Task: estimate the DFT (PBEsol) result for a Co_Pt[0] center in PtCoFe₂ [No. 119] (pure-element reservoirs, 36-atom supercell).
Answer: formation energy 0.66 eV

Task: estimate the r2SCAN meta-GGA result for a Bᵢ[0] center in Pt₇SrBa₂B₂ [No. 12] (pure-element reservoirs, 36-atom supercell).
Answer: formation energy 1.01 eV

Q: What does SCAN give for a neutral Al interstitial in Nb3Mo3Al2C4 [P3m1] (48-atom cell) (remark: doubtful: the cells may differ in a second way, such as a distortion that only some of them made, so their differences needn't come from the stated change)?
A: The electronic density of states near the Fermi level (within about 0.4 eV) is 0.506 states/eV per atom.

Task: estimate the SCAN+rVV10 result for a Bi_Cu center in Cu₂O [No. 224] (site fraction 1/16) (remark: doubtful: the moment doesn't fit the electron count, so bands are partly filled on this k-mesh).
Answer: calculated HOMO-LUMO gap 0.000 eV

Q: What does PET-OMat-S (machine-learned potential) give for a MnSbTe(001) slab [No. 14] (slab thickness = 8.9 Å)?
A: The surface energy γ is 0.50 J m-2.

Q: What does r2SCAN meta-GGA give for AgScFr₂Cl₆ [No. 225]?
A: The V/N is 29.2 A^3/atom.

Q: What does DFT-LDA give for the (11-20) surface of Ba2H3I [P-3m1] (6.7 Å film) (remark: doubtful: it includes the strain energy of another functional's geometry)?
A: The surface energy γ is 0.53 J m-2.

Task: estimate the r2SCAN meta-GGA result for CoK₂F₆ [No. 225].
Answer: magnetic moment per atom 0.56 μ_B/atom

Q: What does r2SCAN meta-GGA give for a P_Se center in tetragonal CdCu₂GeSe₄ (site fraction 1/16)?
A: The substitution energy E_sub is 0.90 eV.

Task: estimate the HSE06 hybrid DFT result for a neutral Ru interstitial in RuTlTeO6 [P312] (27-atom cell, from the pure elements) (remark: doubtful: it includes the strain energy of another functional's geometry).
Answer: formation energy 1.09 eV

Q: What does DFT (PBEsol) give for B₁₀N₈AsP [No. 21]?
A: The electronic density of states near the Fermi level (within about 0.4 eV) is 0.037 states/eV per atom and the ΔE_mix vs. I-4m2 B₅N₄P and I-4m2 B₅N₄As is 1.295 meV/atom.

Q: What does DFT (PBEsol) give for Ni₄PtFe₃ [No. 47]?
A: The electronic density of states near the Fermi level (within about 0.4 eV) is 0.938 states/eV per atom, the spin polarization P close to the Fermi level is -47.53 % and the largest atomic spin magnetic moment is 2.892 Bohr magnetons.